1. Ga2S3 [Cm, no. 8], germanium substitutional on gallium (Ge_Ga) (site 4 of 4), 1 in 12: mBEEF total spin moment per cell 1 Bohr magnetons, max. atomic spin moment m_s 0.200 Bohr magnetons
2. Sc3Ga [P63/mmc, no. 194]: PET-OMat-S (machine-learned potential) mean atomic volume 21.3 Å³/atom
3. ScHfTaO6 [P42nm, no. 102], (100) surface, 9.6 Å film: r2SCAN+D3(BJ)-ATM E_vac − E_VBM 8.10 eV
4. ordered W2.5Mo2.5Ge3 [P1, no. 1]: DFT-r2SCAN lattice parameter a 4.984 Å, cell length b 7.386 Å, unit-cell parameter c 7.386 Å